| formula | symmetry | system | functional | remark | result |
|---|---|---|---|---|---|
| Ta4Li3RbO12 | Im-3 | - | r2SCAN | - | cell volume per atom 11.2 Å³/atom |
| Zr2AuGa3 | R-3m | +2.4% biaxial strain in the (11-20) plane, other dimensions held | PET-MAD-S 1.6 (machine-learned potential) | - | strain energy 19.10 meV/atom; half-trace of the in-plane stress tensor (compression negative) 6.926 GPa |
| MnTiTe4 | C2/m | +1.6% equibiaxial strain in (100) | rev-vdW-DF2 | - | average DOS within approximately ±0.2 eV of the Fermi level 0.603 states/eV per atom; spin polarisation in the vicinity of the Fermi level 19.54 %; largest on-site spin moment 3.071 Bohr magnetons; strain energy 1.771 meV/atom; half-trace of the in-plane stress tensor (compression negative) 0.694 GPa |
| Ca4SbBr5 | C2/m | - | HISS | - | CBM effective mass 0.46 m_e |
| In2CuNi3 | P3m1 | fixed Au3CuIn2 cell | HSE06 | doubtful: a control may not isolate what it is meant to, or may not be quite as described | net magnetization 0.22 Bohr magnetons per atom |
| HfGeSe4 | I41/a | - | PBEsol | - | average DOS within approximately ±0.4 eV of the Fermi level 0.282 states/eV per atom |
| ZnLiKO2 | C2/m | - | HSE06 | - | calculated E_gap 3.95 eV |
| AgAl | P213 | - | r2SCAN | - | crystallographic density Dx 6.746 g cm⁻³; mean NN distance 2.647 Å; cell length a 5.102 Å; mean distance d_avg of the 13 nearest atoms from the Ag site 2.924 Å |
| SnGaLiSe4 | Aem2 | - | HSE06 | - | energy difference ΔE with respect to the I-4 ordered configuration 49.62 meV/atom |
| TiMg8Si3O16 | Pm | - | revTPSS | - | CBM effective mass 0.69 m_e |
| Fe2Au2Sr3O5Se2 | I4/mmm | - | r²SCAN+SOC | - | calculated E_gap 0.00 eV |
| alpha-oxygen | - | uniaxial strain ε = +2% along [010] | HSE06+D3 | - | calculated E_gap 4.34 eV |